Simulation summary

We ran r2SCAN+rVV10 on a free-standing (110) slab of tetragonal (P42/nmc) HfO₂ with 6 cation layers (indexed on a 3.6 × 3.6 × 5.2 Å cell, at -3% biaxial strain, bare) (remark: not checked against measurements; it may have no barrier to the lower form; only metastable) and found that its effective coordination number in cation layer 1 (counted from the surface, mean of both faces) is 4.9, its effective coordination number in cation layer 2 (counted from the surface, mean of both faces) is 6.7 and its effective coordination number in cation layer 3 (counted from the surface, mean of both faces) is 7.1.
We ran r2SCAN+rVV10 on a free-standing (100) slab of monoclinic (P21/c) Hf₀.₅Zr₀.₅O₂ with 6 cation layers (Hf and Zr in alternate planes, at +1.5% biaxial strain, bare) (remark: not checked against measurements) and found that its effective coordination number in cation layer 1 (counted from the surface, mean of both faces) is 5.1, its effective coordination number in cation layer 2 (counted from the surface, mean of both faces) is 6.6 and its effective coordination number in cation layer 3 (counted from the surface, mean of both faces) is 6.7.
When a freestanding (100)-oriented brookite (Pbca) TiO₂ film 6 cation layers thick (indexed on a 9.2 × 5.4 × 5.1 Å cell, with 1 × (O replaced by 2 Cl) on each face per 28 Å² cell) is calculated with r2SCAN+rVV10 (remark: not checked against measurements), the effective coordination number in cation layer 1 (counted from the surface, mean of both faces) is 5.1, the effective coordination number in cation layer 2 (counted from the surface, mean of both faces) is 5.9 and the effective coordination number in cation layer 3 (counted from the surface, mean of both faces) is 5.8.
When a free-standing (110) film of 8 cation layers cut from cubic (fluorite, Fm-3m) CeO2 (with 6 H2O taken up on each face per 42 Å² cell) is calculated with r2SCAN+rVV10 (remark: not checked against measurements), the effective coordination number in cation layer 1 (counted from the surface, mean of both faces) is 7.4, the effective coordination number in cation layer 2 (counted from the surface, mean of both faces) is 7.9, the effective coordination number in cation layer 3 (counted from the surface, mean of both faces) is 8.0 and the effective coordination number in cation layer 4 (counted from the surface, mean of both faces) is 8.0.
We ran r2SCAN+rVV10 on an unsupported 8-cation-layer (110) slab cleaved from ferroelectric o-ZrO₂ (Pca21) (polar axis c, with 1 × (3 O replaced by 2 N) on each face per 37 Å² cell) (remark: not checked against measurements) and found that its effective coordination number in cation layer 1 (counted from the surface, mean of both faces) is 4.85, its effective coordination number in cation layer 2 (counted from the surface, mean of both faces) is 6.1, its effective coordination number in cation layer 3 (counted from the surface, mean of both faces) is 6.8 and its effective coordination number in cation layer 4 (counted from the surface, mean of both faces) is 6.5.
We ran r2SCAN+rVV10 on a free-standing (01-11) film of 6 cation layers cut from hexagonal (P-3m1) La2O3 (indexed on a 3.9 × 3.9 × 6.1 Å cell, 2×1 cell, with 3 H2O taken up on each face per 55 Å² cell) (remark: not checked against measurements) and found that its effective coordination number in cation layer 1 (counted from the surface, mean of both faces) is 6.3, its effective coordination number in cation layer 2 (counted from the surface, mean of both faces) is 6.0 and its effective coordination number in cation layer 3 (counted from the surface, mean of both faces) is 5.9.
We ran r2SCAN+rVV10 on a free-standing (0001) film of 6 cation layers cut from layered hexagonal (P63/mmc) GaN (indexed on a 3.3 × 3.3 × 4.7 Å cell, bare) (remark: not checked against measurements) and found that its effective coordination number in cation layer 1 (counted from the surface, mean of both faces) is 3.4, its effective coordination number in cation layer 2 (counted from the surface, mean of both faces) is 3.5 and its effective coordination number in cation layer 3 (counted from the surface, mean of both faces) is 3.5.
We ran r2SCAN+rVV10 on a free-standing (-201) film of 6 cation layers cut from β (C2/m) Ga2O3 (indexed on a 12.2 × 3.0 × 5.8 Å cell, 2×1 cell, with 2 NH3 taken up on each face per 45 Å² cell) (remark: not checked against measurements) and found that its effective coordination number in cation layer 1 (counted from the surface, mean of both faces) is 4.8, its effective coordination number in cation layer 2 (counted from the surface, mean of both faces) is 4.9 and its effective coordination number in cation layer 3 (counted from the surface, mean of both faces) is 4.9.
When an unsupported (110) nanosheet of 4 cation layers taken from the Pbcn polymorph of GeO₂ (isostructural with α-PbO₂) (indexed on a 4.3 × 5.3 × 4.8 Å cell, bare) is calculated with r2SCAN+rVV10 (remark: not checked against measurements), the effective coordination number in cation layer 1 (counted from the surface, mean of both faces) is 5.4 and the effective coordination number in cation layer 2 (counted from the surface, mean of both faces) is 5.9.
When a freestanding corundum-type Al₂O₃ (α phase, R3̄c) nanosheet with (112̄0) faces and a thickness of 6 cation layers (indexed on a 4.8 × 4.8 × 13.0 Å cell, with 1 × (O added as a peroxide) on each face per 36 Å² cell) is calculated with r2SCAN+rVV10 (remark: not checked against measurements), the effective coordination number in cation layer 1 (counted from the surface, mean of both faces) is 4.8, the effective coordination number in cation layer 2 (counted from the surface, mean of both faces) is 5.7 and the effective coordination number in cation layer 3 (counted from the surface, mean of both faces) is 5.8.